According to RPBE, ordered CoGe1.75Si0.25 (C2, no. 5) (under uniaxial strain of -1.5% in the [100] direction) has a density of states within about 0.4 eV of the Fermi level of 0.419 states/eV per atom.